{"formula": "Mn2ScSbO6", "sg": "Fm-3m", "xc": "DFT (PBEsol)", "remark": "not the ground state", "E_form [eV atom⁻¹]": -1.50}